{"compound": "Si0.5Ge0.5(100), with OH on each dimer's Si and H on its Ge, on alternate sides of the row", "system": "reaction O-H* + Hf(NMe2)4 → O-Hf(NMe2)3* + HNMe2 (Hf(NMe2)4 = tetrakis(dimethylamido)hafnium) at a full inhibitor layer of (dimethylamino)trimethylsilane (bound by SiMe3(NMe2) + H* → SiC3H9* + C2H7N; 3.3 per nm²), less one molecule per cell,, 1.22 nm² cell, gas at 10 Pa", "method": "transition-state theory on HSE06-D3(BJ)//r2SCAN+rVV10", "remark": "not checked against measurements; from a constrained structure, not a true saddle; one random arrangement of the alloy; with estimated vibrations", "Arrhenius activation energy E_a with the adsorbed state as initial state, T = 250 °C [eV]": 0.28, "log10 of the forward rate constant from the adsorbed state (s⁻¹) at 250 °C": 6.0, "log10(k_rev/s⁻¹) at 250 °C": 5.8, "log10 γ (γ = reaction probability per collision) at 250 °C": -6.0}
{"compound": "bare Ge(100), with buckled dimers (p(2×2))", "system": "reaction Si3H8 → SiH(SiH3)2* + H*, 1.28 nm² cell, gas at 10 Pa", "method": "transition-state theory on r2SCAN+rVV10", "remark": "this method missed its lab check on sticking probabilities; a lower path may exist", "Arrhenius activation energy E_a with the adsorbed state as initial state, T = 250 °C [eV]": 0.45, "log10 of the prefactor of the reaction from the adsorbed state in s⁻¹ at 250 °C": 13.2, "log10 of the forward rate constant from the adsorbed state (s⁻¹) at 250 °C": 8.9, "log10(k_rev/s⁻¹) at 250 °C": -4.4, "log10 γ (γ = reaction probability per collision) at 250 °C": -2.5}
{"compound": "pristine Cu(111)", "system": "reaction Cu-[C4H11Si]* + HfCl4 → Cu-HfCl3* + [C4H11Si]Cl at a full inhibitor layer of butylsilane (bound by SiH3(nBu) → SiC4H11* + ½ H2; 6.1 per nm²), less one molecule per cell,, 1.48 nm² cell, gas at 10 Pa", "method": "transition-state theory on optB88-vdW//r2SCAN+rVV10", "remark": "not checked against measurements; from a constrained structure, not a true saddle; with estimated vibrations", "Arrhenius activation energy E_a with the adsorbed state as initial state, T = 250 °C [eV]": 2.49, "log10 of the forward rate constant from the adsorbed state (s⁻¹) at 250 °C": -11.2, "log10(k_rev/s⁻¹) at 250 °C": 8.7, "log10 γ (γ = reaction probability per collision) at 250 °C": -22.6}
{"compound": "pristine Ru(0001)", "system": "reaction CoCp2 → C10H9Co* + H* (by C-H scission; CoCp2 = bis(cyclopentadienyl)cobalt) at a full inhibitor layer of (dimethylamino)trimethylsilane (bound by SiMe3(NMe2) → SiC5H14N* + ½ H2; 1.9 per nm²), less one molecule per cell,, 1.57 nm² cell, gas at 10 Pa", "method": "transition-state theory on optB88-vdW//r2SCAN+rVV10", "remark": "not checked against measurements; an unconfirmed saddle; with estimated vibrations", "Arrhenius activation energy E_a with the adsorbed state as initial state, T = 250 °C [eV]": 0.29, "log10 of the forward rate constant from the adsorbed state (s⁻¹) at 250 °C": 10.3, "log10(k_rev/s⁻¹) at 250 °C": 6.8, "log10 γ (γ = reaction probability per collision) at 250 °C": 0.0}
{"compound": "amorphous HfO2 surface bearing 6.7 OH groups per nm²", "system": "reaction O-H* + Y(MeCp)3 → O-Y(MeCp)2* + MeCpH (Y(MeCp)3 = tris(methylcyclopentadienyl)yttrium) at a full inhibitor layer of aniline (bound by aniline + OH* → C6H6N* + H2O; 4.2 per nm²), 1.19 nm² cell, gas at 10 Pa", "method": "transition-state theory on optB88-vdW//r2SCAN+rVV10", "remark": "not checked against measurements; a surface atom is drawn up, over an unknown barrier; from a constrained structure, not a true saddle; one patch of a glass that a learned potential made; with estimated vibrations", "Arrhenius activation energy E_a with the adsorbed state as initial state, T = 250 °C [eV]": 3.06, "log10 of the forward rate constant from the adsorbed state (s⁻¹) at 250 °C": -18.4, "log10 γ (γ = reaction probability per collision) at 250 °C": -27.1}
{"compound": "amorphous Si3N4 with 4.3 NH2 and 4.3 NH per nm²", "system": "reaction C4H11O3Si* + H2O → Si(nBu)(OH)3 + OH* at a full inhibitor layer of butyltrihydroxysilane (bound by Si(nBu)(OH)3 + NH2* → SiC4H11O3* + NH3; 3.4 per nm²), 1.16 nm² cell, gas at 10 Pa", "method": "transition-state theory on ωB97M-V//r2SCAN+rVV10", "remark": "r2SCAN+rVV10 missed its lab check on layers' densities and losses; its edge-sharing tetrahedra may be unusually reactive; one patch of a glass that a learned potential made; the slab has a lower form", "Arrhenius activation energy E_a with the adsorbed state as initial state, T = 250 °C [eV]": 1.70, "log10 of the forward rate constant from the adsorbed state (s⁻¹) at 250 °C": -4.7, "log10(k_rev/s⁻¹) at 250 °C": -0.2, "Arrhenius activation energy for desorption of the gaseous product at 250 °C [eV]": 1.20, "common logarithm of k_des in s⁻¹ for the volatile product at 250 °C": 8.4, "log10 γ (γ = reaction probability per collision) at 250 °C": -17.6}
{"compound": "amorphous Al2O3 surface bearing 7.2 OH groups per nm²", "system": "reaction O-H* + Ru(acac)2(CO)2 → O-Ru(acac)(CO)2* + Hacac (Ru(acac)2(CO)2 = bis(acetylacetonato)dicarbonylruthenium), 2.22 nm² cell, gas at 10 Pa", "method": "transition-state theory on rev-vdW-DF2//r2SCAN+rVV10", "remark": "this method missed its lab check on sticking probabilities; one patch of a glass that a learned potential made; the slab has a lower form", "Arrhenius activation energy E_a with the adsorbed state as initial state, T = 250 °C [eV]": 1.70, "log10 of the forward rate constant from the adsorbed state (s⁻¹) at 250 °C": -2.3, "log10(k_rev/s⁻¹) at 250 °C": 6.0, "log10 γ (γ = reaction probability per collision) at 250 °C": -11.8}
{"compound": "pristine Mo(110)", "system": "reaction Al(iBu)3 → Al(iBu)2* + iBu* (Al(iBu)3 = triisobutylaluminium) at a full inhibitor layer of aniline (bound by aniline → C6H6N* + ½ H2; 2.6 per nm²), less one molecule per cell,, 1.54 nm² cell, gas at 10 Pa", "method": "transition-state theory on optB88-vdW//r2SCAN+rVV10", "remark": "not checked against measurements; with estimated vibrations", "Arrhenius activation energy E_a with the adsorbed state as initial state, T = 250 °C [eV]": 0.40, "log10 of the forward rate constant from the adsorbed state (s⁻¹) at 250 °C": 8.0, "log10(k_rev/s⁻¹) at 250 °C": 8.6, "log10 of the forward rate per site in s⁻¹ at 250 °C, ignoring the reverse reaction": 4.2}
{"compound": "clean c-TaN(100), distorted", "system": "reaction C2H3O2* + H2 → AcOH + H* at a full inhibitor layer of acetic acid (bound by AcOH → C2H3O2* + ½ H2; 5.2 per nm²), 1.54 nm² cell, gas at 10 Pa", "method": "transition-state theory on rev-vdW-DF2//r2SCAN+rVV10", "remark": "r2SCAN+rVV10 missed its lab check on layers' densities and losses; a structure isn't fully relaxed; the ideal slab's distortion is peculiar to this cell; the top comes before the co-reactant splits", "Arrhenius activation energy E_a with the adsorbed state as initial state, T = 250 °C [eV]": 1.20, "log10 of the forward rate constant from the adsorbed state (s⁻¹) at 250 °C": 0.8, "log10(k_rev/s⁻¹) at 250 °C": 12.0, "log10 γ (γ = reaction probability per collision) at 250 °C": -23.1}
{"compound": "amorphous SiO2 with 4.1 F per nm²", "system": "reaction Ru(PhEt)(Et-chd) → Ru(PhEt)* + Et-chd (Ru(PhEt)(Et-chd) = (1-ethyl-1,4-cyclohexadiene)(ethylbenzene)ruthenium), 1.45 nm² cell, gas at 10 Pa", "method": "transition-state theory on optB88-vdW//r2SCAN+rVV10", "remark": "r2SCAN+rVV10 missed its lab check on sticking probabilities; a higher saddle may lie on the way; a lower path may exist; a structure isn't fully relaxed; an unconfirmed saddle; an upper limit; crowded by its periodic images; one patch of a glass that a learned potential made; the slab has a lower form", "Arrhenius activation energy E_a with the adsorbed state as initial state, T = 250 °C [eV]": 2.01, "log10 of the forward rate constant from the adsorbed state (s⁻¹) at 250 °C": -5.5}
{"compound": "clean Si(100)-p(2×2) with buckled dimers", "system": "reaction SiCl4 → SiCl3* + Cl*, 1.18 nm² cell, gas at 10 Pa", "method": "transition-state theory on optB88-vdW//r2SCAN+rVV10", "remark": "r2SCAN+rVV10 missed its lab check on sticking probabilities; a lower path may exist; the path was followed in a higher electronic state", "Arrhenius activation energy E_a with the adsorbed state as initial state, T = 250 °C [eV]": 0.30}
{"compound": "pristine W(110)", "system": "reaction [C6H5O3P]H* + HfCl4 → [C6H5O3P]HfCl3* + HCl at a full inhibitor layer of phenylphosphonic acid (bound by PhPO3H2 → PC6H6O3* + ½ H2; 2.0 per nm²), 1.48 nm² cell, gas at 10 Pa", "method": "transition-state theory on optB88-vdW//r2SCAN+rVV10", "remark": "not checked against measurements; with estimated vibrations", "Arrhenius activation energy E_a with the adsorbed state as initial state, T = 250 °C [eV]": 0.65, "log10 of the forward rate constant from the adsorbed state (s⁻¹) at 250 °C": 6.9, "log10(k_rev/s⁻¹) at 250 °C": 11.8, "Arrhenius activation energy for desorption of the gaseous product at 250 °C [eV]": 0.38, "common logarithm of k_des in s⁻¹ for the volatile product at 250 °C": 12.6, "log10 γ (γ = reaction probability per collision) at 250 °C": -0.1}